Computed values

compound  symmetry  system  theory  volume [Å³ per atom]
Rb2VF4  I4/mmm  +1% biaxial strain in the (001) plane  LC-ωPBE  17.8
SrCaHgF6  Imm2  -  r²SCAN+D3(BJ)-ATM  14.5